Computed values

| Crystal | Case | Functional | Remark | ΔE$_{mix}$ vs. isostructural 2D Hf$_{3}$TiS$_{8}$ and 2D Zr$_{3}$TiS$_{8}$ [meV atom⁻¹] |
|---|---|---|---|---|
| ordered Hf$_{0.5}$Zr$_{0.25}$Ti$_{0.25}$S$_{2}$ | ultrathin sheet | SCAN | doubtful: it includes the strain energy of another functional's geometry | 0.86 |